InZn₂AuLa (I4̄m2), (1 0 0) surface, 6.5 Å thick layer; AM05 (remark: doubtful); DOS within ~0.2 eV of E_F 0.771 states/eV per atom
AlCr₂ (P3̄m1); WC; DOS within ~0.2 eV of E_F 0.644 states/eV per atom; mean magnitude of the group velocity on the Fermi surface 3.830 10⁵ m/s
RuB (P63/mmc); DFT (PBEsol); DOS within ~0.2 eV of E_F 0.248 states/eV per atom; mean magnitude of the group velocity on the Fermi surface 6.837 10⁵ m/s
Nb3Pd2 (I4/mmm); MS-B86bl; DOS within ~0.2 eV of E_F 0.773 states/eV per atom
WV₂Si₆ (C222), (0 0 1) surface, 6.4 Å thick layer; r2SCAN+rVV10; DOS within ~0.2 eV of E_F 0.875 states/eV per atom
Sr2TcO4 (I4/mmm), (001) surface, 19.2 Å film; DFT (LDA); DOS within ~0.2 eV of E_F 0.331 states/eV per atom
AlCoRhRu (P3m1), (112̄0) surface, 5.4 Å thick layer; r2SCAN+rVV10; DOS within ~0.2 eV of E_F 0.676 states/eV per atom; spin polarisation near the Fermi level -17.97 %; highest spin moment of any atom 2.232 Bohr magnetons
VTi₃C₂N₂ (Cm), (0 1 0) surface, 7.4 Å thick layer; HISS; DOS within ~0.2 eV of E_F 0.271 states/eV per atom